Within rVV10, Bi2OSeCl2 (Cm) (remark: doubtful: the result may have an error that comes from the set-up or the analysis) is found to have an ω_max(Γ) of the simulation cell of 379.1 cm-1. Within optB88-vdW, Al4Sb3P (P-43m) is found to have an ω_max(Γ) of the simulation cell of 353.1 cm-1. Within DFT (PBEsol), Hg2MnZnS2Se2 (P1) (+3% biaxial strain in the (001) plane, other dimensions held) is found to have an ω_max(Γ) of the simulation cell of 257.6 cm-1, a largest on-site spin moment of 4.166 μ_B, a strain energy per atom of 15.89 meV atom⁻¹ and an average in-plane stress (tensile positive) of 3.375 GPa. Within HSE06+D3, AlGaSeS (Pm) is found to have an ω_max(Γ) of the simulation cell of 434.9 cm-1 and a Ga2SeS–Al2SeS mixing energy (P2/m endmembers as reference) of -17.66 meV atom⁻¹. orthorhombic GaIn2BP3Sb (Amm2, orthorhombic) was studied in HSE06 hybrid DFT, where its ω_max(Γ) of the simulation cell equals 597.1 cm-1 and its In3BP3Sb–Ga3BP3Sb mixing energy (Amm2 endmembers as reference) equals 30.41 meV atom⁻¹. tetragonal CaSrSF2 (I4mm, tetragonal) (superlattice period 1 + 1) was studied in r2SCAN+D4, where its ω_max(Γ) of the simulation cell equals 363.7 cm-1. monoclinic Pb4MgTe4Se (C2/m, monoclinic) was studied in HSE06 hybrid DFT, where its ω_max(Γ) of the simulation cell equals 173.4 cm-1. Within MACE-MPA-0 (machine-learned potential), BiScO3 (R3c) is found to have an ω_max(Γ) of the simulation cell of 619.5 cm-1. Within DFT (PBEsol), monoclinic SnLi2GeSe4 (Cm, monoclinic) is found to have an ω_max(Γ) of the simulation cell of 368.7 cm-1. Within r2SCAN meta-GGA, triclinic K3H3Br2ClI3 (P1, triclinic) is found to have an ω_max(Γ) of the simulation cell of 2112 cm-1 and a KHClI–KHBrI mixing energy (Pm endmembers as reference) of 0.069 meV atom⁻¹. Within SevenNet-0 (machine-learned potential), tetragonal LiKB2O4 (I-4, tetragonal) is found to have an ω_max(Γ) of the simulation cell of 963.3 cm-1. tetragonal ordered Ba0.5Ca0.5Te (P4/mmm, tetragonal) was studied in DFT (PBEsol), where its ω_max(Γ) of the simulation cell equals 136.0 cm-1. tetragonal YLaO2F2 (P4mm, tetragonal) was studied in DFT (PBEsol), where its ω_max(Γ) of the simulation cell equals 573.8 cm-1. tetragonal Al2NiRh3 (P4/mmm, tetragonal) was studied in MACE-MPA-0 (machine-learned potential), where its ω_max(Γ) of the simulation cell equals 324.2 cm-1. Within MACE-MPA-0 (machine-learned potential), WMo2Mn (Imm2) is found to have an ω_max(Γ) of the simulation cell of 232.4 cm-1. monoclinic LaCN2Cl (P2_1/m, monoclinic) was studied in DFT (PBEsol), where its ω_max(Γ) of the simulation cell equals 2043 cm-1.